Within PW91, FeAl (Pm-3m) (remark: doubtful: it includes the strain energy of another functional's geometry) is found to have a formation energy of -0.32 eV per atom. Measurements on it find a formation enthalpy of -50 kJ/mol (B2).